WPt$_{2}$ (space group Immm, No. 71), (011) surface orientation, in-plane transport direction orthogonal to [100], no grain boundaries, purely diffuse surface scattering
functional: r2SCAN + a Boltzmann size-effect model
remark: not checked against measurements; its bulk resistivity comes from a calculation that missed its lab check
electrical resistivity at T = 295 K for a square cross-section interconnect line with 5 nm width: 78.1 μΩ-cm
electrical resistivity at T = 295 K for a square cross-section interconnect line with 10 nm width: 56.0 μΩ-cm
electrical resistivity at T = 295 K for a square cross-section interconnect line with 20 nm width: 44.9 μΩ-cm

platinum cobaltate delafossite, (11-20) surface orientation, in-plane transport direction orthogonal to [1-100], no grain boundaries, purely diffuse surface scattering
functional: r2SCAN + a Boltzmann size-effect model
remark: not checked against measurements; its bulk resistivity comes from a calculation that missed its lab check
electrical resistivity at T = 295 K for a square cross-section interconnect line with 5 nm width: 147000 μΩ-cm
electrical resistivity at T = 295 K for a square cross-section interconnect line with 10 nm width: 75300 μΩ-cm
electrical resistivity at T = 295 K for a square cross-section interconnect line with 20 nm width: 39600 μΩ-cm

C14 YOs$_{2}$, (0001) surface orientation, in-plane transport direction orthogonal to [11-20], no grain boundaries, purely diffuse surface scattering
functional: PBEsol + a Boltzmann size-effect model
remark: not checked against measurements; its bulk resistivity comes from a calculation that missed its lab check; the phonons aren't converged; the lattice has imaginary phonons at 295 K in one or more functionals; the mean free path is too short for Boltzmann transport to be reliable
electrical resistivity at T = 295 K for a square cross-section interconnect line with 5 nm width: 110 μΩ-cm
electrical resistivity at T = 295 K for a square cross-section interconnect line with 10 nm width: 97.5 μΩ-cm
electrical resistivity at T = 295 K for a square cross-section interconnect line with 20 nm width: 91.8 μΩ-cm